Simulation summary

formula; symmetry; case; method; remark; result
FeCo3; P-3m1; (10-10) facet, film 4.2 angstroms in thickness; hybrid DFT (HSE06); -; "density of states N(E) averaged over approximately E_F ± 0.2 eV 0.297 states/eV per atom; spin polarisation of the electronic states near the Fermi level -22.18 %; largest local spin magnetic moment μ_spin 3.281 Bohr magnetons"
TaWS4; Pmmn; isolated sheet, thickness of 3 layers; MS-PBEl; -; density of states N(E) averaged over approximately E_F ± 0.2 eV 0.380 states/eV per atom
CaAu2In; P63/mmc; (10-10) surface, 4.1 Å film; r2SCAN+SOC; -; density of states N(E) averaged over approximately E_F ± 0.2 eV 0.369 states/eV per atom
PuOI; P4/nmm; isolated sheet, thickness of 2 layers; LDA+U; doubtful; "density of states N(E) averaged over approximately E_F ± 0.2 eV 0.914 states/eV per atom; spin polarisation of the electronic states near the Fermi level 100 %"
Cu2InSn; Pmmn; (001) facet, film 7.1 angstroms in thickness; hybrid DFT (HSE06); doubtful; density of states N(E) averaged over approximately E_F ± 0.2 eV 0.293 states/eV per atom
Rh3Ni4; -; (001) surface slab, approximately 12 Å thick, {100} in cubic notation, with iridium replacing the outermost rhodium; DFT (r2SCAN); -; "density of states N(E) averaged over approximately E_F ± 0.2 eV 1.138 states/eV per atom; spin polarisation of the electronic states near the Fermi level -30.47 %; largest local spin magnetic moment μ_spin 0.940 Bohr magnetons"
TiWNi2Si2; P21/m; (010) facet, film 9.0 angstroms in thickness; DFT (PBEsol); -; density of states N(E) averaged over approximately E_F ± 0.2 eV 0.730 states/eV per atom
Hf3Zn2; P4/mmm; (110) facet, film 4.6 angstroms in thickness; DFT (PBEsol); -; density of states N(E) averaged over approximately E_F ± 0.2 eV 1.219 states/eV per atom
TiTaWAl; P4mm; -; hybrid DFT (HSE06); -; "density of states N(E) averaged over approximately E_F ± 0.2 eV 0.395 states/eV per atom; Fermi-surface average of v_F 3.531 10⁵ m/s"
Ba4ZnO; Cmcm; (001) surface, 10.7 Å film; vdW-DF2; -; density of states N(E) averaged over approximately E_F ± 0.2 eV 0.807 states/eV per atom
D022 NbAl3; I4/mmm; (100) facet, film 5.7 angstroms in thickness; DFT (r2SCAN); -; density of states N(E) averaged over approximately E_F ± 0.2 eV 0.570 states/eV per atom
Ta3TiVC5; I4mm; (110) surface, 6.6 Å film; DFT (r2SCAN); -; density of states N(E) averaged over approximately E_F ± 0.2 eV 0.361 states/eV per atom